1. Sr2MgS3 in P-3m1: PET-OMat-S (machine-learned potential) formation energy -1.9 eV per atom
2. SnPtS2Te2 in Imm2: r2SCAN+SOC (remark: doubtful: it includes the strain energy of another functional's geometry) formation energy -0.3 eV per atom